Simulation summary

Within PBE+D3(BJ), In$_{5}$GaTe$_{2}$Se$_{4}$ (P3m1, no. 156) (+3.6% equibiaxial strain in (0001), other strain components zero) (remark: doubtful) is found to have an energy relative to the unstrained cell of 17.89 meV/atom.

Within PET-OMAD-S+D3(BJ) (machine-learned potential), HfSnS4 (P3m1) (+2.25% shear strain between [1-100] and [11-20]) is found to have an energy relative to the unstrained cell of 1.720 meV/atom and a shear stress of 1.165 GPa.

Within MACE-MPA-0 (machine-learned potential), PbSnO$_{3}$ (Amm2, no. 38) (uniaxially strained by -2% along [001]) is found to have an energy relative to the unstrained cell of 2.715 meV/atom and a uniaxial stress, positive in tension of -3.072 GPa.

Within rigid-ion Morse (force field), SnGeSi$_{2}$O$_{8}$ (Imm2, no. 44) ((010) in-plane biaxial strain of -2%) is found to have an energy relative to the unstrained cell of 16.12 meV/atom and a mean in-plane stress, positive in tension of -14.04 GPa.

Sc$_{2}$Ge$_{2}$Se$_{2}$S$_{3}$ (P3m1, no. 156) ((0001) in-plane biaxial strain of -0.5%) was studied in GGA-PBEsol (remark: doubtful: it includes the strain energy of another functional's geometry), where its energy relative to the unstrained cell equals -3.357 meV/atom.

Pb$_{5}$STe$_{4}$ (I4/mmm, no. 139) ((001) in-plane biaxial strain of -1%) was studied in GGA-PBEsol, where its energy relative to the unstrained cell equals 2.741 meV/atom and its mean in-plane stress, positive in tension equals -1.382 GPa.

Within r2SCAN meta-GGA, cubic perovskite BaTiO$_{3}$ (uniaxially strained by +1% along [111]) is found to have an energy relative to the unstrained cell of 1.156 meV/atom and a uniaxial stress, positive in tension of 3.175 GPa.

Within DFT-LDA, ZnGeN2 (P3m1) (+2.4% uniaxial strain along [11-20]) is found to have an energy relative to the unstrained cell of 4.291 meV/atom and a uniaxial stress, positive in tension of 5.164 GPa.

monoclinic Cr3Se4 (C2/m) (-0.8% uniaxial strain along [010]) was studied in PET-OMat-S (machine-learned potential), where its energy relative to the unstrained cell equals 0.327 meV/atom and its uniaxial stress, positive in tension equals -0.679 GPa.

Within rigid-ion Morse (force field), rock-salt ZnO (Fm$\bar{3}$m, no. 225) ((001) in-plane biaxial strain of +0.8%) is found to have an energy relative to the unstrained cell of 1.232 meV/atom and a mean in-plane stress, positive in tension of 2.664 GPa.

CrVO3 (R3c) (+1% biaxial strain in the (0001) plane, other dimensions held) was studied in PET-OMat-S (machine-learned potential), where its energy relative to the unstrained cell equals 2.946 meV/atom and its mean in-plane stress, positive in tension equals 4.414 GPa.

Within DFT-LDA, TaAl5 (R-3c) (+2.25% uniaxial strain along [0001], other dimensions held) (remark: doubtful) is found to have an energy relative to the unstrained cell of 6.677 meV/atom.

Within GFN1-xTB (tight binding), Bi$_{3}$SbTe$_{6}$ (Pm, no. 6) ((001) in-plane biaxial strain of -1.5%) is found to have an energy relative to the unstrained cell of 2.602 meV/atom and a mean in-plane stress, positive in tension of -0.933 GPa.

BaReO$_{3}$ (P6$_{3}$mc, no. 186) ((0001) in-plane biaxial strain of +2%) was studied in PET-OMAD-S (machine-learned potential), where its energy relative to the unstrained cell equals 4.482 meV/atom and its mean in-plane stress, positive in tension equals 2.249 GPa.

Within PET-OMAD-S (machine-learned potential), GeSi3C3Sn (C2) (+3% biaxial strain in the (001) plane) is found to have an energy relative to the unstrained cell of 20.54 meV/atom and a mean in-plane stress, positive in tension of 7.617 GPa.

Pd$_{4}$GeSi$_{3}$ (Pm, no. 6) ((010) in-plane biaxial strain of -1%) was studied in SevenNet-l3i5 (machine-learned potential), where its energy relative to the unstrained cell equals 1.001 meV/atom and its mean in-plane stress, positive in tension equals -1.017 GPa.